Calculated properties

[PBEsol] GaInFe2Mn4 (Pmmm): minimum optical phonon frequency ω_min at the Γ point (imaginary modes negative) = 110.2 cm⁻¹
[GFN1-xTB (tight binding)] LiPd8 (I4/mmm): minimum optical phonon frequency ω_min at the Γ point (imaginary modes negative) = 96.32 cm⁻¹